formula	symmetry	case	method	computed largest Eg near the Fermi energy [eV]	computed electronic gap between occupied and empty levels [eV]	total spin moment ms of the cell [μ_B]	maximum atom-resolved spin moment [μ_B]
RbKBrI	P4/mmm	Ba substituting for Rb, 12.5% Ba	B3LYP	4.525	0.000	0.977	0.005